DFT results

- ZrRu5Ga4 in P4/mmm: r2SCAN meta-GGA mean Bader charge (Zr) 1.55 e, mean Bader charge (Ru) -0.71 e, mean Bader charge (Ga) 0.51 e